Computed values

Ba₂Co₃Ir₅Sc₈ (I4/mmm, #139)
functional: DFT (r2SCAN)
G-modulus: 30 GPa
Young's modulus E: 70 GPa

Hf₂N₄Si (Fd3̄m, #227)
functional: DFT (r2SCAN)
D_calc: 9.08 g/cm³
energy above the convex hull of competing phases: 258 meV atom⁻¹
E_coh: 6.67 eV atom⁻¹
density of states at the Fermi level: 0.11 per eV per atom

Lu2BiSc(BO3)4 (P1), (100) surface
functional: DFT (r2SCAN)
surface energy per unit area: 0.9 J m⁻²

Na₂Ba₄C₁₂H₇ (P3m1, #156)
functional: r2SCAN+rVV10
B0: 78 GPa